AlIn4N2Sb3 (space group No. 160) (at the lattice parameters of In4AlN2As3) was studied in SevenNet-l3i5 (machine-learned potential), where its lowest zone-center optical phonon frequency (negative if imaginary) equals -27.20 cm^-1.
Within DFT-HSE06, Al2RuHf (space group No. 216) is found to have a calculated band gap Eg of 0.5 eV.
AlCoTi (space group No. 107) was studied in DFT-r2SCAN, where its ρ(300 K) equals 49 μΩ-cm.
InAlPAs (space group P-4m2) was studied in PET-OMAD-S (machine-learned potential), where its E_f equals -0.3 eV atom⁻¹.
CoRhFeSi (space group No. 216) (under uniaxial strain of +2% in the [001] direction) was studied in DFT-r2SCAN, where its D(E) averaged from about 0.2 eV below to about 0.2 eV above EF equals 0.614 states/eV per atom, its mean magnitude of the group velocity on the Fermi surface equals 3.712 10⁵ m/s, its near-EF spin polarization equals -49.08 %, its largest single-site spin moment (m_max) equals 3.263 μB, its strain energy per atom equals 1.592 meV per atom and its axial stress under uniaxial loading (tensile positive) equals 2.294 GPa.
Within DFT-PBEsol, Pt4Zr3P4 (space group No. 121) is found to have a calculated direct gap Eg,dir of 0.598 eV.
Cu2FeCa3O6 (space group No. 12) was studied in AM05, where its E_f equals -1.9 eV atom⁻¹.
In2CdGeSbAs3 (space group No. 8) (under uniaxial strain of -1.5% in the [010] direction) was studied in DFT-PBEsol, where its strain energy per atom equals 1.250 meV per atom and its axial stress under uniaxial loading (tensile positive) equals -0.940 GPa.